Simulation summary

CdSiP2 (I-42d), Ta substituting for Cd, 1 in 10 / r2SCAN / substitution energy E<sub>sub</sub> 2.0 eV
Zr<sub>6</sub>FeSb<sub>2</sub> (No. 157), Sc<sub>Zr</sub> (14-fold site), 1 in 18 / r2SCAN+SOC (remark: doubtful: it includes the strain energy of another functional's geometry) / substitution energy E<sub>sub</sub> 0.1 eV
RbVN2 (Fd-3m), C substituting for N, 1 in 16 / LDA (remark: doubtful: it includes the strain energy of another functional's geometry) / substitution energy E<sub>sub</sub> 4.0 eV
BeHg3S4 (I-42m), Cd substituting for Hg (site 1 of 2), 1 in 24 / PET-OMat-S+D3(BJ) (machine-learned potential) / substitution energy E<sub>sub</sub> -1.0 eV
MnFe<sub>2</sub>Si (No. 225), Li<sub>Si</sub>, 1 in 8 / SevenNet-l3i5 (machine-learned potential) / substitution energy E<sub>sub</sub> 2.2 eV
δ-SrSiO<sub>3</sub>, Ba<sub>Sr</sub> (site 3 of 3), 1 in 6 / SevenNet-l3i5 (machine-learned potential) / substitution energy E<sub>sub</sub> 0.0 eV
MoSi2-type Ti<sub>2</sub>Pd (No. 139), Al<sub>Pd</sub>, 1 in 9 / PBEsol / substitution energy E<sub>sub</sub> 0.9 eV
Ca<sub>2</sub>CuO<sub>3</sub> (No. 71), In<sub>Cu</sub>, 1 in 5 / r2SCAN / substitution energy E<sub>sub</sub> 0.6 eV
Fe<sub>2</sub>Al<sub>3</sub>Si (No. 227), Ga<sub>Al</sub>, 1 in 12 / optB86b-vdW (remark: doubtful: it includes the strain energy of another functional's geometry) / substitution energy E<sub>sub</sub> 0.4 eV
Sr<sub>3</sub>Mg<sub>2</sub>Cu<sub>2</sub>As<sub>4</sub> (No. 164), Ca<sub>Mg</sub>, 1 in 8 / vdW-DF3-opt2 (remark: doubtful: it includes the strain energy of another functional's geometry) / substitution energy E<sub>sub</sub> -0.1 eV
In<sub>6</sub>Al<sub>7</sub> (No. 166), Pb<sub>In</sub> (16-fold site), 1 in 24 / SG4 / substitution energy E<sub>sub</sub> 0.1 eV
Ca2LaCu4Si4 (C2/m), Mn substituting for Cu (3-fold site), 1 in 12 / PBEsol / substitution energy E<sub>sub</sub> 1.1 eV